CsSbCl6 in R-3, -2.4% biaxial strain in the (0001) plane by PET-OMat-S (machine-learned potential) -> cell volume per atom 33.4 Å3/atom